Simulation summary

vdW-DF-C09 run on trigonal CdMnSSe (space group P3m1), spins alternating (10-11) planes (remark: doubtful: it includes the strain energy of another functional's geometry) finished: energy relative to the FM-initialized state = -146.6 meV per Mn atom
DFT (PBE) run on monoclinic Cd2MnZnSe4 (space group Cm) finished: ρ = 5.058 g cm⁻³, mean nearest-neighbour (NN) spacing = 2.550 Å, lattice parameter a = 14.09 Å, cell length b = 4.248 Å, lattice parameter c = 7.362 Å, lattice parameter β (conventional cell) = 99.94 deg
DFT-LDA run on cubic YCd (space group Pm-3m), on the lattice of TmCd finished: calculated band gap E_g = 0.0 eV
B3LYP run on orthorhombic ordered Sn0.5Si0.5O2 (space group C2221), +2% biaxial strain in the (001) plane, other dimensions held finished: calculated min. direct gap = 5.082 eV